Calculated properties

1. amorphous-phase InGaZnO4, O atom (bonded to 4 Zn; 3.21 Å from the defect) at an O vacancy (charge 0; the missing O was bonded to 1 In, 1 Ga and 1 Zn; nearest metals Ga at 1.7 Å, Zn at 1.8 Å, In at 2.4 Å, Zn at 3.2 Å and In at 3.4 Å): r²SCAN (remark: such values missed their lab check; a learned potential made the glass) nuclear quadrupole coupling constant C_Q of ¹⁷O 1.65 MHz, asymmetry parameter η of the electric field gradient tensor 0.61
2. amorphous InGaZnO_x (In/Ga/Zn molar ratio 5/1/6), O atom (bonded to 1 In and 3 Zn; 2.67 Å from the defect) at an O vacancy holding two H (charge +2; as one H on metal and a hydroxyl; the missing O was bonded to 1 In and 3 Zn; nearest metals Zn at 1.8 Å, In at 2.0 Å, Zn at 2.4 Å, Zn at 2.4 Å and In at 3.6 Å): LAK on r2SCAN geometries (remark: such values missed their lab check; a learned potential made the glass; includes a lasting rearrangement of the glass; the sign means little, as η is near 1) nuclear quadrupole coupling constant C_Q of ¹⁷O -3.33 MHz
3. amorphous InGaZnO_x (In/Ga/Zn molar ratio 1/1/2), O atom (bonded to 2 In, 1 Ga and 1 Zn at 1.85 to 2.47 Å), quenched, defect-free, sample ID 3: r2SCAN with semicore states (remark: such values missed their lab check; a learned potential made the glass) nuclear quadrupole coupling constant C_Q of ¹⁷O 1.28 MHz
4. amorphous InGaZnO_x (In/Ga/Zn molar ratio 2/1/1), O atom (bonded to 2 In, 1 Ga and 1 Zn; 3.84 Å from the defect) at interstitial H (charge -1; as H on metal; nearest metals In at 1.8 Å, Ga at 2.6 Å, Zn at 2.7 Å, Zn at 2.7 Å and In at 2.7 Å): LAK on r2SCAN geometries (remark: such values missed their lab check; a learned potential made the glass; usually not the lowest form at this charge; includes a lasting rearrangement of the glass) nuclear quadrupole coupling constant C_Q of ¹⁷O -1.99 MHz
5. amorphous InGaZnO_x (In/Ga/Zn molar ratio 2/3/1), O atom (bonded to 2 In and 2 Ga; 4.00 Å from the defect) at interstitial H (charge +1; as a hydroxyl; nearest metals Ga at 2.4 Å, Zn at 2.8 Å, In at 2.8 Å, In at 3.4 Å and In at 3.5 Å): HSE06 on r2SCAN geometries (remark: such values missed their lab check; a learned potential made the glass) nuclear quadrupole coupling constant C_Q of ¹⁷O -3.00 MHz
6. amorphous InGaZnO_x (In/Ga/Zn molar ratio 3/1/2), O atom (bonded to 2 In and 1 Ga; 3.41 Å from the defect) at interstitial H (charge -1; as a hydroxyl; nearest metals Ga at 2.4 Å, In at 2.6 Å, In at 2.7 Å, Zn at 3.3 Å and In at 3.6 Å): r²SCAN (remark: such values missed their lab check; a learned potential made the glass; it may ionize in a larger cell; metals trap two of the electrons, and in HSE06 such forms are almost never as stable as charge +1) nuclear quadrupole coupling constant C_Q of ¹⁷O 5.12 MHz, asymmetry parameter η of the electric field gradient tensor 0.18
7. amorphous indium-gallium oxide (1:5 In:Ga), O atom (bonded to 1 In and 2 Ga; 2.53 Å from the defect) at an O vacancy holding two H (charge 0; as two H on metals; the missing O was bonded to 3 Ga; nearest metals Ga at 2.0 Å, Ga at 2.0 Å, Ga at 2.5 Å, Ga at 3.2 Å and Ga at 3.6 Å): HSE06 on r2SCAN geometries (remark: such values missed their lab check; a learned potential made the glass) nuclear quadrupole coupling constant C_Q of ¹⁷O 6.27 MHz
8. amorphous InGaZnO_x (In/Ga/Zn molar ratio 2/2/1), O atom (bonded to 2 Ga and 1 Zn at 1.81 to 2.08 Å), quenched, defect-free, sample ID 6: LAK on r2SCAN geometries (remark: such values missed their lab check; a learned potential made the glass) nuclear quadrupole coupling constant C_Q of ¹⁷O 4.60 MHz
9. amorphous InGaZnO_x (In/Ga/Zn molar ratio 1/3/2), O atom (bonded to 2 Ga and 1 Zn; 3.17 Å from the defect) at an O vacancy holding one H (charge +1; as H on metal; the missing O was bonded to 1 In, 1 Ga and 1 Zn; nearest metals Zn at 1.7 Å, Ga at 2.0 Å, In at 2.6 Å, Ga at 3.1 Å and Ga at 3.2 Å): HSE06 on r2SCAN geometries (remark: such values missed their lab check; a learned potential made the glass) nuclear quadrupole coupling constant C_Q of ¹⁷O 4.86 MHz
10. amorphous indium-zinc oxide (1:1 In:Zn), O atom (bonded to 3 In and 1 Zn; 3.43 Å from the defect) at an O vacancy (charge +2; the missing O was bonded to 3 In and 2 Zn; nearest metals In at 2.0 Å, In at 2.4 Å, Zn at 2.5 Å, Zn at 2.7 Å and In at 2.7 Å): r²SCAN (remark: such values missed their lab check; a learned potential made the glass; the sign means little, as η is near 1) nuclear quadrupole coupling constant C_Q of ¹⁷O -1.52 MHz, asymmetry parameter η of the electric field gradient tensor 0.93
11. amorphous Ga-Zn oxide (Ga:Zn = 5:1), O atom (bonded to 3 Ga and 1 Zn; 2.80 Å from the defect) at an O vacancy (charge +2; the missing O was bonded to 1 Ga and 2 Zn; nearest metals Ga at 2.3 Å, Zn at 2.9 Å, Ga at 2.9 Å, Zn at 2.9 Å and Ga at 3.3 Å): LAK on r2SCAN geometries (remark: such values missed their lab check; a learned potential made the glass) nuclear quadrupole coupling constant C_Q of ¹⁷O 3.38 MHz
12. amorphous In-Ga-Zn oxide (In:Ga:Zn = 4:1:1), O atom (bonded to 1 In and 3 Zn at 1.96 to 2.35 Å), defect-free, quenched sample 3: r²SCAN (remark: such values missed their lab check; a learned potential made the glass) nuclear quadrupole coupling constant C_Q of ¹⁷O 1.73 MHz, asymmetry parameter η of the electric field gradient tensor 0.62